First-principles data

Crystal & Theory & Remark & Shortest distance to an Mo atom at the transition state of the lowest-barrier hop [Å] & Elevation above the unadsorbed surface's outermost atom at the activated state of the easiest hop [Å] & Bader charge at the saddle point for the most favorable hop [e] & Adatom spin moment magnitude (Hirshfeld) at the lowest-barrier hopping saddle point [Bohr magnetons] \\
\hline
a single Zn adatom on Mo(211) & r²SCAN+rVV10 & the program warned about an electronic state; the slab's magnetism may be an artefact & 2.62 & 1.40 & -0.11 & 0.03 \\